Simulation summary

At the WC level, the (001) face of Cd1 Pb2 Te3 [No. 71] (19.9 Å thick film) shows an ionization potential of 4.47 eV.
At the DFT (r2SCAN) level, the (100) surface of Cd2SnGeAs4 [I-4] (12.0 Å film) shows an ionization potential of 4.92 eV.
According to DFT (r2SCAN), the (001) face of Br1 I2 La1 [No. 11] (22.5 Å thick film) has an ionization potential of 6.78 eV.
At the r2SCAN+rVV10 level, the (010) surface of ZnTiN2 [Pna21] (6.5 Å film) shows an ionization potential of 4.54 eV.
At the DFT (PBEsol) level, a (110)-oriented slab of Ag1 B1 Se2 (film thickness ~8 Å, plane indexed on the ordered lattice) shows an ionization potential of 5.35 eV.
At the AM05 level, the (110) face of Ba1 Pd1 S2 [No. 63] (11.3 Å thick film) shows an ionization potential of 3.08 eV.
At the r2SCAN+D3(BJ) level, a two-dimensional structure of B2 C8 Hg1 N8 [No. 164] (number of layers: 2) shows an ionization potential of 9.99 eV.
According to hybrid DFT (HSE06), a neutral tellurium monovacancy (V_Te) (site 3 of 4) in a sheet of rhenium ditelluride (ReTe2) (36-atom supercell) has an ionization potential of 4.80 eV.
According to DFT-LDA, the (110) surface of VRhSb [F-43m] (4.2 Å film) has an ionization potential of 4.44 eV.
At the DFT (PBEsol) level, a sheet of ScOI shows an ionization potential of 5.70 eV.
At the DFT (r2SCAN) level, the (11-20) face of scandium monoantimonide (ScSb) [No. 194] (6.1 Å thick film) shows an ionization potential of 4.36 eV.
At the optB88-vdW level, the (100) surface of Pb3Sn2SSe4 [I4/mmm] (8.5 Å film) shows an ionization potential of 4.63 eV.